DFT results

GeF3 (R-3); r²SCAN, at 0 K, by one route; P$_{s}$: 0.0 μC/cm²
NbO$_{2}$I (Pnma, No. 62); r²SCAN+rVV10, at 0 K, by one route; P$_{s}$: 0.0 μC/cm²
Sb$_{2}$O$_{3}$ (Cc, No. 9); r²SCAN+rVV10, at 0 K, by one route; P$_{s}$: 54.5 μC/cm²
Hg$_{3}$BrF$_{5}$ (Cm, No. 8); r²SCAN+D4, at 0 K, by one route; P$_{s}$: 66.9 μC/cm²
α-PbO2-type CaCl$_{2}$; r²SCAN+rVV10, at 0 K, by one route; P$_{s}$: 0.0 μC/cm²
CsLaGeTe4 (P21); r²SCAN, at 0 K, by one route; P$_{s}$: 8.3 μC/cm²
Pb$_{3}$I$_{4}$Br$_{2}$ (R-3m, No. 166); rev-vdW-DF2, at 0 K, by one route; P$_{s}$: 0.0 μC/cm²
AlGeF$_{5}$ (P2$_{1}$, No. 4); r²SCAN, at 0 K, by one route; P$_{s}$: 54.1 μC/cm²